crystal; symmetry; case; method; remark; result
Sr2AuSi2; C2/m, no. 12; -; r2SCAN; -; "V_zz(Au) 48.5 ×10²¹ V/m²; asymmetry parameter of the electric field gradient at Au 0.04; Au quadrupolar coupling magnitude 641 MHz; highest-frequency Au NQR line 321 MHz"
vertical GeBi2Te4/phosphorene heterostructure of monolayers; -; -; r2SCAN+rVV10 with HSE06 band edges; -; conduction-band offset (GeBi2Te4 minus phosphorene) -0.970 eV
Rh4Pt2Sn2B; I4/mmm; -; r2SCAN; -; "V_zz(Pt) -15.0 ×10²¹ V/m²; asymmetry parameter of the electric field gradient at Pt 0.00"
Fe2Co3Pt2; C2/m, no. 12; -; r2SCAN; -; "V_zz(Pt) -3.39 ×10²¹ V/m²; asymmetry parameter of the electric field gradient at Pt 0.74"
CaAu2Zn4; P42/mnm, no. 136; -; r2SCAN; -; "Au quadrupolar coupling magnitude 419 MHz; highest-frequency Au NQR line 210 MHz"
Ba2CaIr; Immm, no. 71; -; r2SCAN+rVV10; -; "V_zz(Ir) 11.7 ×10²¹ V/m²; asymmetry parameter of the electric field gradient at Ir 0.30; Ir quadrupolar coupling magnitude 232 MHz; highest-frequency Ir NQR line 118 MHz"
LN-type zinc metatitanate; -; Cl_O, under the most favorable growth conditions for the defect; r2SCAN with HSE06 band edges; further charges may be stable; midgap formation energy 1.16 eV
titanium(IV) carbonate; P21/c, no. 14; CB electrons; HSE06 + spin-orbit coupling; -; thermopower at 300 K for a doping level of 1e+21 cm⁻³ -32 μV K⁻¹